Computed values

- MgAuAs (magnesium gold arsenide) (P63/mmc, hexagonal): PET-OMat-S (machine-learned potential) E_f -0.23 eV atom⁻¹
- Al5Sb3As2 (C2, monoclinic): r2SCAN+D3(BJ) (remark: doubtful: it includes the strain energy of another functional's geometry) E_f -0.37 eV atom⁻¹
- PbHg3Te4 (lead mercury telluride) (P-43m, cubic): HSE06 hybrid DFT E_f -0.23 eV atom⁻¹
- ZrMoSi (zirconium molybdenum silicide) (P-62m, hexagonal): r2SCAN+rVV10 E_f -0.68 eV atom⁻¹
- IrCo2 intermetallic (P-3m1, trigonal): DFT-LDA (remark: doubtful: it includes the strain energy of another functional's geometry) E_f 0.09 eV atom⁻¹
- NaRuO3 (sodium ruthenium oxide) (R-3c, rhombohedral): r2SCAN meta-GGA (remark: not the ground state) E_f -1.38 eV atom⁻¹
- Cr6N (chromium nitride) (P-31m, trigonal): DFT (PBEsol) E_f -0.06 eV atom⁻¹
- MnCoPt2Ni2 intermetallic (P2/m, monoclinic): HSE06 hybrid DFT (remark: doubtful) E_f -0.44 eV atom⁻¹
- Ba2Ag2Te2Se (C2/m, monoclinic): r2SCAN meta-GGA E_f -1.28 eV atom⁻¹
- LiAg2NbSe4 (lithium silver niobium selenide) (P-42m, tetragonal): WC E_f -0.58 eV atom⁻¹
- Sc3Sb2Te (P63/mmc, hexagonal): r2SCAN meta-GGA E_f -1.24 eV atom⁻¹
- NbPtS4 (niobium platinum sulfide) (P2/m, monoclinic): r2SCAN+D3(BJ) E_f -0.75 eV atom⁻¹
- Mg2Cd2ZnTe5 (Cm): DFT (PBEsol) E_f -0.55 eV atom⁻¹
- Ta2MnFeIr2Al2 (P-4m2, tetragonal): MS0 E_f -0.71 eV atom⁻¹
- Ca2MgSbBi (Cmc21): DFT (PBEsol) E_f -0.83 eV atom⁻¹
- Y3Ir intermetallic (Cmcm, orthorhombic): r2SCAN meta-GGA E_f -0.60 eV atom⁻¹
- Lu3Bi3Al2N (lutetium bismuth aluminum nitride) (Fmm2, orthorhombic): HSE06 hybrid DFT E_f -0.40 eV atom⁻¹
- LiSnNO (Pmmn): RPA@r2SCAN (remark: doubtful: it includes the strain energy of another functional's geometry) E_f -1.09 eV atom⁻¹
- LaAuSn (P63mc): DFT-LDA (remark: doubtful: it includes the strain energy of another functional's geometry) E_f -0.91 eV atom⁻¹
- ScHfIn intermetallic (P4/nmm, tetragonal): SG4 E_f -0.22 eV atom⁻¹
- MgAg5 intermetallic (P-62m, hexagonal): DFT (PBEsol) E_f -0.11 eV atom⁻¹
- In5GaAs4Sb2 (P3m1, trigonal): SG4 E_f -0.08 eV atom⁻¹
- Hf4Mo intermetallic (C2/m, monoclinic): r2SCAN meta-GGA E_f 0.04 eV atom⁻¹
- tritin tetroxide (Sn3O4) (Pbam, orthorhombic): r2SCAN+rVV10 (remark: doubtful: it includes the strain energy of another functional's geometry) E_f -1.62 eV atom⁻¹